Simulation summary

At the LDA level, antipolar orthorhombic (Pbca) ZrO2 with Zn on 3.12% of the cation sites and compensating vacancies on 1.56% of the O sites (clamped to the polar phase's (111) plane at +2% biaxial strain, in its own lowest orientation, one quasi-random Zr31ZnO63 cell) (remark: not checked against measurements) shows a relative energy (polar Pca2_1 film = 0) of 3.9 meV per formula unit.
According to HSE06 on r2SCAN+rVV10 geometries, an α-In2Se3-type monolayer of AlInSeTe2 (Te-Al-Se-In-Te from the bottom) (the polar form is the one with its fourfold metal below, uniform polarization reversal at fixed lattice) (remark: not checked against measurements; not at this method's own saddle) has a switching barrier from the polar form of 264.58 meV per 5-atom cell.
According to RPBE//rev-vdW-DF2, the reaction NiCp(NO)* → Ni(NO)* + (Cp)* on Ni/Si-terminated NiSi(111) precovered with 7.8 Ni per nm² (1.16 nm² cell) has an intrinsic activation energy of the surface step, from the adsorbed reactant of 0.29 eV and an E_TS − E(gas-phase reactant) of -1.22 eV.
According to rev-vdW-DF2, the dissociation of adsorbed SiH4 into adsorbed SiH3 and H on the Co-covered, Si-terminated CoSi2(111) surface (5.4 Co nm⁻²) (1.12 nm² cell) (remark: this method missed its lab check on clean surfaces' barriers; an adsorbed state may be short-lived; it may split as it lands; no saddle was found on the path) has a barrier along the proposed path, relative to the adsorbed reactant of 0.05 eV.
According to ωB97X-D3(BJ), the reactant complex of the gas-phase ligand exchange PtH(CH3)(cod) + BH3 → PtH2(cod) + BH2CH3 (singlet; cod: 1,5-cyclooctadiene) has a scissile Pt–C bond distance of 2.05 Å, a Mayer bond order (MBO) of the Pt–C bond cleaved during the reaction of 0.97, a scissile B–H bond distance of 1.30 Å, a Mayer bond order (MBO) of the B–H bond cleaved during the reaction of 0.65, a Pt–H distance (bond formed in the reaction) of 1.87 Å and a platinum-hydrogen bond order from Mayer analysis for the bond that the reaction forms of 0.29.
At the r2SCAN level, substitutional strontium on the hafnium site adjacent to substitutional carbon on the oxygen site in o-hafnium dioxide (Pca21, orthorhombic) (charge +1, at a 3-fold site of O, C1 symmetry, local vibrational mode: the highest of 2) shows a fraction of the mode's kinetic energy localized on the defect's C atom of 0.63, a fraction of the mode's kinetic energy on one O atom 1.39 Å from the defect C atom of 0.28 and a fraction of the mode's kinetic energy on one O atom 1.42 Å from the defect C atom of 0.09.
According to ωB97X-D3(BJ), gaseous SiH3OCH(CH2N(CH3)2)(CH3) has a net dipole moment of 3.66 D.
At the r2SCAN level, N on Se's site next to a vacancy of Se in zinc-blende ZnSe (F-43m) (charge -1, Cs symmetry, local vibrational mode: the 4th highest of 4, mostly of atoms other than the defect's N) (remark: the structure may be metastable in r2SCAN; may lie within the host's longitudinal optical band) shows a harmonic vibrational wavenumber of 259 cm^-1.
According to r2SCAN with HSE06 band edges, substitutional erbium on the magnesium site in cubic ordered Mg0.25Zn0.75Se (P-43m, cubic) (an ordered alloy) (remark: this method missed its lab check) has a most positive stable charge state of 1 e and a lowest stable charge state q of 0.00 e.
At the PBEsol ΔSCF on r2SCAN+rVV10 geometries level, a C atom (bonded to H, O and 2 C) of intact adsorbed AlMe2(OiPr) on bare GaAs(110) (coverage 0.74 per nm²) (remark: not checked against measurements) shows a carbon 1s core-electron binding energy shift (ΔCEBE) relative to C bonded to H, O and 2 C in gaseous (CH3)2AlOCH(CH3)2 of -0.70 eV.
At the HSE06 ΔSCF on r2SCAN+rVV10 geometries level, a C atom (bonded to 3 H and C) of intact adsorbed EtOH on fluorinated wurtzite ZnO(10-10) slab, 11.9 F per nm² (coverage 0.75 per nm²) (remark: its lab check passed, but had no case like this; the surface is metastable, as it has a lower form) shows a C 1s BE (vs. E_vac of the adsorbate-free surface, one-point calibration to experiment) of 290.91 eV.
At the rev-vdW-DF2//r2SCAN+rVV10 level, the reaction O(surface) + 2 HBr(g) → 2 Br(surface) + H2O(g) on restructured bare (001) surface of monoclinic ZrO2 following exchange of 5.6 oxygen atoms per nm² for 2 Br apiece (1.07 nm² cell) (remark: not checked against measurements; a rebuilt layer, which a real surface needn't reach) shows a mean ΔE_rxn from zero up to this coverage of -1.09 eV and an average ΔE of reaction over the coverage range from 2.8 per nm² to the present coverage of -0.51 eV.
At the r2SCAN molecular dynamics level, a recoiling N atom in GaN (P63mc) (wurtzite structure, bonded to 4 Ga, 192-atom cell at 0 K, kicked about 3° off [11-20], 38° from pointing at a bonded neighbour, on a line that passes 0.2 Å from the N atom 3.2 Å ahead, one trajectory after a recoil of 15.7 eV) shows a recoil atom kinetic energy after 2.29 fs of 14.61 eV, a recoil atom kinetic energy after 3.83 fs of 12.67 eV, a recoil atom kinetic energy after 5.4 fs of 10.17 eV, a recoil atom kinetic energy after 7.96 fs of 8.07 eV, a recoil atom kinetic energy after 12.02 fs of 8.08 eV and a recoil atom kinetic energy after 17.34 fs of 4.90 eV.
According to r2SCAN, wurtzite-phase AlN in which 25% of the cations are replaced by magnesium and 25% by hafnium, with the substituents filling neighboring basal cation layers one by one (stress-free, Al24Mg12Hf12N48 cell, uniform polarization reversal through the layered hexagonal structure) (remark: not checked against measurements) has an energy barrier for polarization reversal of 57.4 meV per formula unit, a ΔE between final and initial polarization states, E_final − E_initial, with dopants kept on their original sites of 0.0 meV per formula unit and a half the switched polarization along c of 118.6 μC/cm2.
At the PBEsol ΔSCF on HSE06 geometries level, an O atom (bonded to 1 Si at 1.60 Å and 1 Ga at 1.80 Å with an angle of 118°; 5.2 Å from the defect's centre; 1.1 Å into the amorphous SiO2 from the interface at the Ga face (0001) of GaN) at an O vacancy with added H (charge -1; 0.9 Å into the amorphous SiO2 from the interface at the Ga face (0001) of GaN) in a stack of SiO2 on the polar faces of GaN (remark: atoms' shifts narrowly missed their lab check; one small model of the interface; atoms move off their sites) shows an O 1s binding energy shift relative to the average inside the defect-free amorphous SiO2 of -1.76 eV, an O 1s binding energy shift due to initial-state effects, relative to the line averaged over the interior of the amorphous SiO2 before the defect is introduced of -0.88 eV and an O 1s binding energy shift arising from final-state effects, relative to the average line inside the amorphous SiO2 in the absence of the defect of -0.88 eV.
At the transition-state theory on HSE06-D3(BJ)//r2SCAN+rVV10 level, the reaction GeH3CH3(g) → GeH2CH3* + H* (dissociative adsorption) at facing atoms of two dimer rows (bare Si and bare Si) on unpassivated, adsorbate-free Si(001) surface, 2×1 (2.36 nm² cell) (remark: r2SCAN+rVV10 missed its lab check on barriers; a state with two lone dangling bonds may have a lower, spin-polarized form; the saddle may be that of another motion) shows a common logarithm of the barrier-crossing frequency per free site, in s⁻¹, from the gas at 1 Torr and 1000 °C of 4.3.
At the HSE06 on r2SCAN geometries level, a Ga atom (bonded to 5 O; 3.79 Å from the defect) at interstitial H (charge -1; as H on metal; nearest metals Zn at 1.7 Å, Ga at 1.8 Å, In at 2.6 Å, Ga at 3.0 Å and Zn at 3.0 Å) in amorphous In-Ga-Zn-O (In:Ga:Zn = 2:1:3) (remark: such values missed their lab check; a learned potential made the glass; usually not the lowest form at this charge) shows a gallium-71 quadrupolar coupling C_Q of 11.6 MHz.
According to ωB97X-D3(BJ), the exit-channel complex of the gas-phase ReF6 + AlH(CH3)2 → ReHF5 + Al(CH3)2F ligand exchange (doublet) has an Al–F distance (bond formed in the reaction) of 1.85 Å and an aluminum-fluorine bond order from Mayer analysis for the bond that the reaction forms of 0.52.
At the RPBE at r2SCAN's lattice level, substitutional silicon on the yttrium site adjacent to substitutional hafnium on the yttrium site in cubic yttrium(III) oxide (charge 0, C1 symmetry, local vibrational mode: the highest of 3) (remark: its lab check passed, but had no case like this) shows a harmonic vibrational wavenumber of 736 cm^-1.
At the PBEsol ΔSCF on r2SCAN+rVV10 geometries level, a Co atom (in C12H9Co2O6; bonded to 4 C; one of 2 alike) of reacted dicobalt hexacarbonyl tert-butylacetylene (split into C12H9Co2O6 (on Pt) and H (on Pt)) on uncovered (111) face of platinum (coverage 0.94 per nm²) (remark: not checked against measurements; other products may be lower; less sure for a transition metal in a compound) shows a core-level Co 2p3/2 binding-energy shift (relative to Co bonded to 5 C and Co in gaseous CCTBA, after adding the adsorbate-free surface's work function) of -1.87 eV.
At the r2SCAN level, an ordered alloy with Se on 1 of 16 Mo sites in Mo (Im-3m) (neutral Mo15Se cell of symmetry Pm-3m, in tension along [100], other stresses relaxed) (remark: not checked against measurements; earlier instabilities weren't tested) shows an ideal tensile strength σ_ideal at the first Cauchy stress maximum of 25.0 GPa, a nominal tensile strain at the stress maximum of 13.3 % and a change in ideal tensile strength relative to the pure host of -20.7 %.
At the r2SCAN level, an O-vacancy defect with 2 added H near the interface of amorphous SiO2 on amorphous InGaZnO4, model 2 (1.2 Å into the amorphous InGaZnO4 from interface 1) (remark: one site in one model; the defect moves or rebonds away from this site; an unsure charge correction; a lower structure may be missing; the passivant doesn't stay bonded at the defect; includes a wider rearrangement of the stack; not checked against measurements) shows a total detachment energy of 2 H to free atoms at unchanged charge state +2 of 2.66 eV.
At the transition-state theory on HSE06-D3(BJ)//r2SCAN+rVV10 level, the reaction H2O(g) + H* → OH* + H2(g) (exchange with a surface group; the molecule's H atom bonds to the surface group's H atom, and the rest of the molecule stays on the surface) at a surface Al atom on otherwise clean AlN(11-20) (1.07 nm² cell) (remark: not checked against measurements; a lower path may exist; the saddle may be that of another motion) shows a base-10 logarithm of the forward reaction rate constant (s⁻¹) from the adsorbed complex at 1100 °C of 10.6, a base-10 logarithm of the forward reaction rate constant (s⁻¹) from the adsorbed complex at 1350 °C of 11.4 and a base-10 logarithm of the forward reaction rate constant (s⁻¹) from the adsorbed complex at 1600 °C of 12.1.
According to RPBE//r2SCAN+rVV10, the reaction CH3* + H* → CH2* + H2(g) (elimination from an adsorbed fragment; the group's H leaves with the other site's H) at the two atoms of one dimer (Si-CH3 and Si-H) on otherwise H-covered 3C-SiC(001)-2×1 (1.52 nm² cell) (remark: not checked against measurements; a spin crossing wasn't calculated) has an activation energy E_a of 3.35 eV and a reverse activation barrier measured from the adsorbed final state of 0.18 eV.
At the TASK on r2SCAN geometries level, Si-substituted AlP (F-43m, P-site dopant fraction 6.25%, dopant concentration 1.5×10²¹ cm⁻³) (periodic array of neutral dopants, at the undoped r2SCAN lattice, no spin-orbit coupling) (remark: not checked against measurements; its carriers are neither clearly free nor bound; the valence band edge is ill-defined) shows a mean energy of the Si p level in the valence band above the valence band edge of -0.06 eV, a bottom of the Si p level in the valence band (above the valence band edge) of -0.23 eV, an upper edge of the Si p band in the valence band, relative to the VBM of 0.14 eV, a Si p level filling (valence band) of 100 % and a share on Si of the Si p level in the valence band of 29 %.
At the r2SCAN with semicore states level, a Ga atom (bonded to 4 O at 1.80 to 1.90 Å) (the higher in coupling of 2 such) in amorphous gallium zinc oxide with an atomic Ga:Zn ratio of 2:1 (defect-free, quenched sample 5) (remark: such values missed their lab check; a learned potential made the glass; the sign means little, as η is near 1) shows a gallium-71 quadrupolar coupling C_Q of 24.8 MHz.
At the ωB97M-V/SMD//B3LYP-D4 level, the third transition state in the aqueous oxidation of the Ge-Si bond of Ge(OH)3-SiH3 (a cluster model of SiGe) by H2O2 with HF (3 further explicit waters, etchant at 1 mol/L, its parts already together, multistep oxidation; at this point: 2 H transfers) shows an IAO-derived charge of the germanium center of 0.80 e and an IAO charge on the leaving Si of 1.07 e.
At the CCSD(T) with measured sublimation enthalpies and rev-vdW-DF2's formation energy of the solid level, the reaction ScCp3(g) + SiH3CH3(g) → ScSi(s) + 43/14 CpH(g) + 9/14 CH4(g) shows an enthalpy of reaction at 298 K of 1.83 eV.
At the rev-vdW-DF2 level, CH3CHCH2/Ti5Si3(0001) with mixed Si/Ti termination (remark: this method missed its lab check; the program warned about an electronic state) shows a surface binding energy of the adsorbate, E_b (negative if bound) of -1.87 eV and a formation energy referenced to gas-phase CH4 and H2 of 0.97 eV.
At the r2SCAN level, substitutional phosphorus on the germanium site adjacent to substitutional nitrogen on the oxygen site in alpha-quartz germanium oxide (P3121, trigonal) (charge 0, C1 symmetry, local vibrational mode: the 4th highest of 7, in a phonon gap) shows an angle between the c axis and the displacement of the defect P atom of 50 degrees.
At the r2SCAN+rVV10 level, single Y atom on free-standing monolayer 1H-WS2 with one S of the top layer substituted by O (where it lands from below) shows a Bader charge on the Y atom of 1.12 e, an Y magnetic moment (Hirshfeld) of 1.43 μB, a total magnetic moment of 3 μB, a shortest Y-S distance of 2.65 Å and a shortest Y-W distance of 3.48 Å.
According to PBE0-D4//rev-vdW-DF2, solid Sr(hmds)2(tmeda) (molecular crystal, space group C2/c, 2 formula units per primitive cell) (remark: the same calculation in rev-vdW-DF2 missed its lab check on differences between like compounds) has a ΔE_sub (static, no vibrations) of 140.5 kJ mol⁻¹, a ΔH_sub(298 K) estimated as ΔE_static − 2RT of 135.6 kJ mol⁻¹ and a DFT-D4 dispersion term in the electronic sublimation energy of 145.9 kJ mol⁻¹.